Simulation summary

Formula & Space group & System & Method & Remark & Result \\
\hline
substitutional chlorine impurity (Cl_O) in an amorphous oxide of In and Ga in the atomic ratio 1:1 & - & original O-site coordination: 1 Ga + 3 In at 2.02, 2.09, 2.17 and 2.33 Å, respectively & HSE06 & a learned potential made the glass; not checked against measurements; one site in one model & Fermi level, counted upwards from the conduction band minimum, at which the ion takes two electrons and parts into a neutral O vacancy and a distant ion (charge +1) 0.08 eV \\
bilayer of GaSe-type In2SeTe (Se-In-In-Te from the bottom) midway between AbbA BccB and AbbA CaaC stacking & - & bottom-up stacking notation, uppercase anions & r2SCAN+rVV10 & not checked against measurements & relative stacking energy (AbbA BccB set to zero) 21.96 meV per unit cell; vertical distance between the nearest atomic planes of adjacent layers 3.395 angstrom; ΔV (top vacuum − bottom vacuum) 524.3 mV \\
aqueous Si–N bond cleavage in Si(OH)3-NHSiH3 (Si3N4 cluster model) by H2O with the assistance of H2SO4 & - & reactants plus 3 explicit H2O, preformed etchant complex conc. 1 M, associative mechanism & r2SCAN-D4/SMD//B3LYP-D4 & this method missed its lab check & relative Gibbs energy of the pre-reactive complex (25 °C, separated reactants as zero) 4.0 kJ/mol \\
atomic I adsorbed on Rh(111) precovered with 5.0 I per nm² & - & 1.01 nm² cell & optB88-vdW//rev-vdW-DF2 & the same calculation in rev-vdW-DF2 missed its lab check on clean surfaces & adsorption energy E_ads (negative = bound) -2.30 eV; adsorption energy difference from the bare surface (positive if weaker) 1.01 eV \\
bare NiAl(110) surface & - & ordered monolayer of the thiol C2H6S (R-SH → RS* + ½ H2, R = ethyl), 4.33 molecules per square nanometre, with 1 in the computational cell & rev-vdW-DF2 & - & avg. no. of bonds to substrate 2 per molecule; d(S_mol–Ni_surf) 2.29 angstrom; d(S_mol–Al_surf) 2.37 angstrom \\
baddeleyite-type HfO2 & - & Tc on Hf's site, charge -1, spin 1, about C1 symmetry, nucleus: Hf with 7 O at 2.04 to 2.24 Å, 3.15 Å from the atom with the most spin & r2SCAN on HSE06 geometries & hardly checked against measurements for such a metal; the isotropic part lacks core polarization & ¹⁷⁷Hf isotropic hyperfine parameter a_iso 10.5 MHz; ¹⁷⁷Hf anisotropic hyperfine parameter b (A∥ = a + 2b) -0.27 MHz \\
hydroxylated α-cristobalite SiO2(101) with 4.9 single silanols per nm² & - & reaction O-Co(C5H5)* + N2H4 → O-Co(NHNH2)* + CpH (co-reactant's ligand exchange; following O-H* + CoCp2 → O-Co(C5H5)* + CpH; the grafted Co is bonded to one O and one OH of the surface), cell cross-section 1.63 nm² parallel to the surface & ωB97M-V//r2SCAN+rVV10 & not checked against measurements; its electronic state is in doubt; other bonds change too; the reference surface isn't in its lowest form & energy of reaction between isolated reactants and isolated products 0.07 eV; energy required to desorb the gaseous product -0.16 eV \\
cubic ruthenium silicide (RuSi) & Pm-3m & Cu_{i} center & optB86b-vdW on r2SCAN geometries & not checked against measurements & solution energy of Cu relative to bulk Cu 5.91 eV \\
polar orthorhombic (Pca21) HfO2 with Al on 12.5% of the cation sites and compensating vacancies on 3.12% of the O sites & - & (111) film at -2% biaxial strain, one quasi-random Hf28Al4O62 cell, uniform polarization reversal through the tetragonal structure & r2SCAN+rVV10 & a more distorted form of the stress-free polar phase is lower; the tetragonal structure is distorted & transition-state cell volume normalised by the number of cation sites 32.38 Å³; calculated band-gap energy (at the transition state) 4.56 eV \\
gas-phase dissociation MgCpPh⁻ → MgPh⁻ + Cp & - & - & ωB97M-V//ωB97X-D3(BJ) & not checked against measurements & ΔE_diss(0 K) 2.48 eV \\
aqueous reaction H2O2 + H8O6Si4 (SMILES O[Si]1(O)O[SiH2]O[SiH2]O[SiH2]O1) → Si(OH)2(OOH)(OSiH2OSiH2OSiH2OH) & - & undissociated species, c = 1 mol/L, pure H2O as implicit solvent only & PBE0-D3(BJ)/SMD//B3LYP-D4 & checked against only a few measurements & Gibbs free energy of reaction at 25 °C 50.0 kJ/mol \\
the reaction Co(tmeda)* + O* → Co(CH3N(CH3)CH2CHN(CH3)CH3)* + OH* on Co(0001) & - & tmeda: tetramethylethylenediamine & optB88-vdW//rev-vdW-DF2 & the same calculation in rev-vdW-DF2 missed its lab check & activation energy relative to the separately adsorbed reactants 1.87 eV \\
the reaction N2H4* → NH2NH* + H* on Ru(10-15) precovered with 0.6 cymene per nm² & - & 1.69 nm² cell, cymene: p-cymene & rev-vdW-DF2 & this method missed its lab check on clean surfaces' barriers; the search may have missed a lower arrangement of the layer; any barrier to entering the layer is left out & apparent activation barrier, referenced to the gas-phase reactant -1.30 eV \\
cubic indium arsenide (InAs) & F-43m & constant hydrostatic P = 4 GPa, tension ∥ [100], other σ_ij relaxed, σ and ε referenced to the state under P alone & RPBE & - & tensile Cauchy stress σ at a strain of 1% 0.45 GPa; tensile Cauchy stress σ at a strain of 2.5% 1.16 GPa; tensile Cauchy stress σ at a strain of 5% 2.46 GPa; tensile Cauchy stress σ at a strain of 7.5% 3.88 GPa; tensile Cauchy stress σ at a strain of 10% 5.34 GPa; tensile Cauchy stress σ at a strain of 12.5% 6.83 GPa \\
amorphous In-Ga-Zn oxide (In:Ga:Zn = 1:2:1) & - & O atom (of a hydroxyl; neighbours Ga at 1.87 Å (which has 4 O), Zn at 2.02 Å (4 O); H at 0.970 Å; 0.97 Å from the defect) at interstitial H (charge +1; as a hydroxyl; nearest metals Ga at 2.5 Å, Zn at 2.5 Å, Zn at 2.6 Å, In at 2.8 Å and Ga at 3.0 Å), 1 eV broadening, energy scale calibrated to ZnO's measured peak & r2SCAN with half a core hole & such values missed their lab check; a learned potential made the glass & O K-edge XANES onset energy at σ = 0.25 Mb 534.51 eV; absorption-weighted mean photon energy ⟨E⟩ at the O K edge from 528 to 548 eV 540.41 eV; energy of the sole O K-edge XANES peak 539.5 eV \\
wurtzite GaN & P6_3mc & (F_{N} + Zn_{Ga}) complex, charge 0, spin 1/2, about C1 symmetry, nucleus: N with 4 Ga at 1.93 to 1.95 Å, 1.95 Å from the atom with the most spin & PBEsol on HSE06 geometries & this charge is never the stable one & ¹⁴N Fermi contact hyperfine constant 32.2 MHz; dipolar hyperfine coupling T of ¹⁴N (A∥ = A_iso + 2T) 2.91 MHz; quadrupolar coupling constant C_Q for nitrogen-14 0.21 MHz; N↑ − N↓ in the atom's Voronoi cell 0.070 electrons \\